crystal & space group & theory & result \\
\hline
Sc3P2S & Immm & r2SCAN & r2SCAN electron-phonon resistivity at 300 K in the lowest-resistivity direction 13.35 μΩ-cm \\
ScTi4N5 & No. 12 & r2SCAN & r2SCAN electron-phonon resistivity at 300 K in the lowest-resistivity direction 21.62 μΩ-cm; ratio of the largest to the smallest principal resistivity calculated with r2SCAN 1.66; ρph(77 K) from Ziman's formula with r2SCAN 2.05 μΩ-cm; phonon-limited (1/ρ)(dρ/dT) at T = 300 K from r2SCAN 0.439 % per K; τ_Drude (300 K, r2SCAN) 6.5 fs; ħω_p (r²SCAN) 5.28 eV \\
Ta8InC4 & No. 12 & r2SCAN & r2SCAN electron-phonon resistivity at 300 K in the lowest-resistivity direction 42.47 μΩ-cm \\
HfTi2N3 & Immm & r2SCAN & r2SCAN electron-phonon resistivity at 300 K in the lowest-resistivity direction 21.90 μΩ-cm; ratio of the largest to the smallest principal resistivity calculated with r2SCAN 1.13; ρph(77 K) from Ziman's formula with r2SCAN 2.50 μΩ-cm; phonon-limited (1/ρ)(dρ/dT) at T = 300 K from r2SCAN 0.408 % per K; τ_Drude (300 K, r2SCAN) 4.3 fs; ħω_p (r²SCAN) 7.00 eV \\
Tl2Sc3Te6 & No. 12 & r2SCAN & r2SCAN electron-phonon resistivity at 300 K in the lowest-resistivity direction 45.82 μΩ-cm \\
α-Ti3SiC2 & - & r2SCAN & r2SCAN electron-phonon resistivity at 300 K in the lowest-resistivity direction 17.21 μΩ-cm; ratio of the largest to the smallest principal resistivity calculated with r2SCAN 1.34; ρph(77 K) from Ziman's formula with r2SCAN 1.69 μΩ-cm; phonon-limited (1/ρ)(dρ/dT) at T = 300 K from r2SCAN 0.440 % per K; τ_Drude (300 K, r2SCAN) 14.2 fs; ħω_p (r²SCAN) 4.28 eV \\
LaZn2 & Imma & r2SCAN & r2SCAN electron-phonon resistivity at 300 K in the lowest-resistivity direction 79.42 μΩ-cm; ratio of the largest to the smallest principal resistivity calculated with r2SCAN 1.05; ρph(77 K) from Ziman's formula with r2SCAN 17.33 μΩ-cm; phonon-limited (1/ρ)(dρ/dT) at T = 300 K from r2SCAN 0.343 % per K; τ_Drude (300 K, r2SCAN) 4.4 fs; ħω_p (r²SCAN) 3.70 eV \\
Ta3NbC4 & Cmmm & r2SCAN & r2SCAN electron-phonon resistivity at 300 K in the lowest-resistivity direction 21.70 μΩ-cm; ratio of the largest to the smallest principal resistivity calculated with r2SCAN 1.11; ρph(77 K) from Ziman's formula with r2SCAN 3.45 μΩ-cm; phonon-limited (1/ρ)(dρ/dT) at T = 300 K from r2SCAN 0.393 % per K; τ_Drude (300 K, r2SCAN) 3.9 fs; ħω_p (r²SCAN) 7.42 eV \\
Ni4Sb3Te5 & R3 & r2SCAN & r2SCAN electron-phonon resistivity at 300 K in the lowest-resistivity direction 30.48 μΩ-cm \\
Hf6ON2 & No. 162 & r2SCAN & r2SCAN electron-phonon resistivity at 300 K in the lowest-resistivity direction 108.16 μΩ-cm \\
Sc2PdCu2 & I4/mmm & r2SCAN & r2SCAN electron-phonon resistivity at 300 K in the lowest-resistivity direction 11.37 μΩ-cm \\
Tb5SnTe5 & No. 12 & r2SCAN & r2SCAN electron-phonon resistivity at 300 K in the lowest-resistivity direction 30.92 μΩ-cm \\
rhombohedral B13C2 & - & r2SCAN & r2SCAN electron-phonon resistivity at 300 K in the lowest-resistivity direction 29.70 μΩ-cm \\
Ta5Ge3 & No. 140 & r2SCAN & r2SCAN electron-phonon resistivity at 300 K in the lowest-resistivity direction 31.31 μΩ-cm; ratio of the largest to the smallest principal resistivity calculated with r2SCAN 1.11; ρph(77 K) from Ziman's formula with r2SCAN 5.54 μΩ-cm; phonon-limited (1/ρ)(dρ/dT) at T = 300 K from r2SCAN 0.356 % per K; τ_Drude (300 K, r2SCAN) 9.3 fs; ħω_p (r²SCAN) 4.04 eV \\
La3Mg7Tl4 & No. 12 & r2SCAN & r2SCAN electron-phonon resistivity at 300 K in the lowest-resistivity direction 38.80 μΩ-cm \\
MgTi4N5 & Immm & r2SCAN & r2SCAN electron-phonon resistivity at 300 K in the lowest-resistivity direction 27.77 μΩ-cm \\
Tb5As4S & I4/m & r2SCAN & r2SCAN electron-phonon resistivity at 300 K in the lowest-resistivity direction 18.74 μΩ-cm \\
Nb2Te2Se & No. 12 & r2SCAN & r2SCAN electron-phonon resistivity at 300 K in the lowest-resistivity direction 121.81 μΩ-cm \\
Mo3B4 & No. 71 & r2SCAN & r2SCAN electron-phonon resistivity at 300 K in the lowest-resistivity direction 20.36 μΩ-cm; ratio of the largest to the smallest principal resistivity calculated with r2SCAN 1.46; ρph(77 K) from Ziman's formula with r2SCAN 2.65 μΩ-cm; phonon-limited (1/ρ)(dρ/dT) at T = 300 K from r2SCAN 0.405 % per K; τ_Drude (300 K, r2SCAN) 5.5 fs; ħω_p (r²SCAN) 6.15 eV \\
NaBa4Cd3 & No. 123 & r2SCAN & r2SCAN electron-phonon resistivity at 300 K in the lowest-resistivity direction 53.29 μΩ-cm; ratio of the largest to the smallest principal resistivity calculated with r2SCAN 2.84; ρph(77 K) from Ziman's formula with r2SCAN 15.86 μΩ-cm; phonon-limited (1/ρ)(dρ/dT) at T = 300 K from r2SCAN 0.338 % per K; electron momentum relaxation time at 300 K (Drude model) 8.6 fs; ħω_p (r²SCAN) 2.89 eV \\
TiNb4Se2S2 & C2/m & r2SCAN & r2SCAN electron-phonon resistivity at 300 K in the lowest-resistivity direction 67.69 μΩ-cm; ratio of the largest to the smallest principal resistivity calculated with r2SCAN 1.60; ρph(77 K) from Ziman's formula with r2SCAN 13.84 μΩ-cm; phonon-limited (1/ρ)(dρ/dT) at T = 300 K from r2SCAN 0.366 % per K; electron momentum relaxation time at 300 K (Drude model) 6.06 fs; ħω_p (r²SCAN) 3.02 eV \\
HoPt & No. 62 & r2SCAN & r2SCAN electron-phonon resistivity at 300 K in the lowest-resistivity direction 16.00 μΩ-cm \\
Ca2Pt7InP3 & No. 119 & r2SCAN & r2SCAN electron-phonon resistivity at 300 K in the lowest-resistivity direction 52.44 μΩ-cm \\
Cu3In2 & No. 164 & r2SCAN & r2SCAN electron-phonon resistivity at 300 K in the lowest-resistivity direction 6.14 μΩ-cm; ratio of the largest to the smallest principal resistivity calculated with r2SCAN 1.21; ρph(77 K) from Ziman's formula with r2SCAN 1.30 μΩ-cm; phonon-limited (1/ρ)(dρ/dT) at T = 300 K from r2SCAN 0.348 % per K; τ_Drude (300 K, r2SCAN) 15.6 fs; ħω_p (r²SCAN) 6.94 eV \\
Sc3P2Te & No. 194 & r2SCAN & r2SCAN electron-phonon resistivity at 300 K in the lowest-resistivity direction 12.53 μΩ-cm \\
TiPd2Al3 & P4/mmm & r2SCAN & r2SCAN electron-phonon resistivity at 300 K in the lowest-resistivity direction 16.82 μΩ-cm \\
TaV2C & C2/m & r2SCAN & r2SCAN electron-phonon resistivity at 300 K in the lowest-resistivity direction 20.61 μΩ-cm; ratio of the largest to the smallest principal resistivity calculated with r2SCAN 3.40; ρph(77 K) from Ziman's formula with r2SCAN 3.94 μΩ-cm; phonon-limited (1/ρ)(dρ/dT) at T = 300 K from r2SCAN 0.390 % per K; electron momentum relaxation time at 300 K (Drude model) 10.3 fs; ħω_p (r²SCAN) 3.76 eV \\
Nb2PdAl3 & No. 194 & r2SCAN & r2SCAN electron-phonon resistivity at 300 K in the lowest-resistivity direction 8.50 μΩ-cm \\
Ca2Tb3Te6 & C2/m & r2SCAN & r2SCAN electron-phonon resistivity at 300 K in the lowest-resistivity direction 35.94 μΩ-cm \\
HfPtAl & No. 189 & r2SCAN & r2SCAN electron-phonon resistivity at 300 K in the lowest-resistivity direction 33.31 μΩ-cm \\
CoPd3Bi8 & No. 10 & r2SCAN & r2SCAN electron-phonon resistivity at 300 K in the lowest-resistivity direction 20.05 μΩ-cm \\
η-Hf3N2 & R-3m & r2SCAN & r2SCAN electron-phonon resistivity at 300 K in the lowest-resistivity direction 20.54 μΩ-cm \\